When the reaction IrCp(CO)2* + O* → Ir(CO)2* + cyclo[CH(O)CHCHCHCH]* on Ir(111) precovered with 7.4 O per nm² (surface cell area 1.61 nm²) is calculated with harmonic transition-state theory on optB88-vdW//rev-vdW-DF2 (remark: the same calculation in rev-vdW-DF2 missed its lab check on clean surfaces' barriers; the barrier may be far too high, as the path may not begin at the reactant's lowest pose; the barrier may be too low, as DFT didn't follow the whole path; a lower path may have been missed; DFT didn't follow the whole path; may be too fast, as any rise to the separated fragments isn't counted), the log10 of the forward rate constant in s⁻¹ (200 °C, per site at unit coverages) is -13.5, the log10 of the forward rate constant in s⁻¹ (300 °C, per site at unit coverages) is -8.8 and the log10 of the forward rate constant in s⁻¹ (400 °C, per site at unit coverages) is -5.6.
When the reaction Ru(acac)2(CO)2* → Ru(acac)(CO)2* + acac* on Ru(0001) precovered with 4.4 C2H5 per nm² (1.59 nm² cell, acac: acetylacetonate) is calculated with harmonic transition-state theory on rev-vdW-DF2 (remark: this method missed its lab check on clean surfaces' barriers; the layer rearranges into a higher form than its reference, and a lower one may exist; the search may have missed a lower arrangement of the layer; a lower path may have been missed; may be too fast, as any rise to the separated fragments isn't counted), the log10 of the forward rate constant in s⁻¹ (200 °C) is -1.7, the log10 of the forward rate constant in s⁻¹ (300 °C) is 1.1 and the log10 of the forward rate constant in s⁻¹ (400 °C) is 3.0.
When the splitting of an adsorbed O2 molecule into 2 O adatoms on Rh(100) is calculated with harmonic transition-state theory on rev-vdW-DF2 (remark: this method missed its lab check on barriers; it probably has a faster way to split; the saddle is mainly another motion than the bond's breaking), the log10 of the forward rate constant in s⁻¹ (200 °C) is 12.0, the log10 of the forward rate constant in s⁻¹ (300 °C) is 12.1, the log10 of the forward rate constant in s⁻¹ (400 °C) is 12.1, the log10 of the backward rate constant in s⁻¹ (300 °C, per site at unit coverages) is -9.9 and the log10 of the reaction probability per collision from the gas (300 °C) is 0.0.
We ran harmonic transition-state theory on RPBE//rev-vdW-DF2 on Al(C2H5)3F* → Al(C2H5)2F* + C2H5* on Al/Ru-terminated RuAl(110) (remark: a bond is so stretched that an adsorbate may be little more than its pieces) and found that its log10 of the forward rate constant in s⁻¹ (200 °C) is 12.7, its log10 of the forward rate constant in s⁻¹ (300 °C) is 12.7 and its log10 of the forward rate constant in s⁻¹ (400 °C) is 12.7.